Calculated properties

TlHBr2 in I4/mcm, (100) surface, 14.7 Å film by HISS -> theoretical bandgap energy 3.92 eV
tetragonal Nb2Fe in I4/mmm by N12 -> net magnetic moment μ 0.26 Bohr magnetons per atom
trigonal BiSb5Se3Te6 in P3m1, neutral bismuth on the selenium site (Bi_Se) (next to 6 Sb), 45-atom cell by CAM-B3LYP (remark: doubtful) -> total spin magnetic moment of the cell 0.500 μB, max. atomic spin moment ms 0.097 μB
monoclinic HfO2 in C2/m, (010) slab, 11.8 Å film by HSE06 -> electron affinity 2.10 eV [lab value: HfO2 (phase not stated): electron affinity = 2.7 eV]
trigonal Ge9Si2C in P3m1, substitutional phosphorus on the silicon site (P_Si) (site 2 of 2), 1 in 6 by GFN1-xTB (tight binding) -> electronic density of states near the Fermi level (within about 0.4 eV) 0.175 states/eV per atom
HgZnS2 in Pmn21 by MS1 -> electron band mass 0.11 m_e
orthorhombic Ti15In6Bi2As in Fmmm by PET-OMAD-S (machine-learned potential) -> formation energy -0.24 eV/atom
MgCu2GeSe4 in I-42m by PET-OMat-S (machine-learned potential) (remark: without LO-TO splitting) -> highest optical phonon frequency at Γ 284 cm^-1
triclinic Ga4Al2AsSb5 in P1, neutral antimony on the aluminum site (Sb_Al) (site 2 of 2), 36-atom cell, from the pure elements by r²SCAN+SOC (remark: doubtful: it includes the strain energy of another functional's geometry) -> defect formation enthalpy ΔHf 2.19 eV
tetragonal MgEr2 in I4/mmm, (001) slab, 6.6 Å film by PBEsol+U (remark: doubtful) -> E_vac − EF 3.07 eV
monoclinic MgCdZn2SeS3 in Cm by HSE06 -> theoretical bandgap energy 2.28 eV
Ga2AlAsTeS2 in Cm by MACE-MPA-0 (machine-learned potential) -> mean atomic volume 24.9 A^3/atom
trigonal YGaN2 in P3m1 by PET-OMAD-S (machine-learned potential) (remark: without LO-TO splitting) -> highest optical phonon frequency at Γ 623 cm^-1
MoPt3Pd3 in P63/m, (0001) surface, 4.5 Å film by vdW-DF-cx (remark: doubtful: it includes the strain energy of another functional's geometry) -> surface energy 2.22 J m⁻²
hexagonal HfAu2Al in P63/mmc, (10-10) slab, 11.4 Å film by WC (remark: doubtful) -> electronic density of states near the Fermi level (within about 0.2 eV) 0.494 states/eV per atom
tetragonal Ti5AlPb2 in I4/mcm, (101) slab, 11.6 Å film by PBEsol -> electronic density of states near the Fermi level (within about 0.2 eV) 1.298 states/eV per atom
hexagonal Ni2SnTe2 in P63/mmc by TM (remark: doubtful: it includes the strain energy of another functional's geometry) -> formation energy -0.33 eV/atom
orthorhombic Cd2HgS2Se in Cmc21, (100) slab, 18.9 Å film by HISS -> theoretical bandgap energy 2.11 eV
monoclinic Mg2CdSe2Te in Cm, substitutional zinc on the cadmium site (Zn_Cd), 1 in 6 by HSE06 (remark: doubtful: it includes the strain energy of another functional's geometry) -> substitution energy E_sub -0.04 eV
tetragonal FeBi2O6 in P42/mnm, substitutional titanium on the bismuth site (Ti_Bi), 1 in 8 by HSE06 (remark: doubtful: it includes the strain energy of another functional's geometry) -> substitution energy E_sub -6.64 eV
orthorhombic CN in Pnnm by HSE06 -> theoretical width of the largest electronic gap close to EF 5.358 eV, theoretical E_gap (HOMO-LUMO) 5.358 eV
rhombohedral ordered Ta1.5Nb1.5Mo in R-3m by PET-OMat-S (machine-learned potential) -> isotropic aggregate VS 1.685 km/s, Debye temperature ΘD from the average sound velocity 219.1 K
rhombohedral MnC2O6 in R-3 by LDA -> net magnetic moment μ 0.33 Bohr magnetons per atom
tetragonal Sr2Ni4SnSb3 in P-4m2, neutral tin on the nickel site (Sn_Ni) (site 1 of 3), 30-atom cell by r2SCAN -> electronic density of states near the Fermi level (within about 0.4 eV) 0.494 states/eV per atom